Q: What does derived from Berry phases for the Born charges (r2SCAN) give for PdUS2 [P21/c]?
A: The mean Born charge of Pd is -1.30 e.